Calculated properties

| Crystal | Space group | Functional | Volume per atom [A^3/atom] |
|---|---|---|---|
| BiInNaCs | #160 | r²SCAN | 42 |
| ScSnO | P4/nmm | GGA-PBEsol | 17 |